First-principles data

r2SCAN+rVV10 predicts that CuPI₅ (Pnnm) has an atomic volume of 37 Å^3/atom.